DFT results

With rSCAN, we obtain for MgAl<sub>2</sub>B<sub>6</sub> (R-3m) (remark: doubtful: it includes the strain energy of another functional's geometry) a mixing energy relative to AlB<sub>2</sub> and MgB<sub>2</sub> in the P6/mmm structure of -42.58 meV per atom.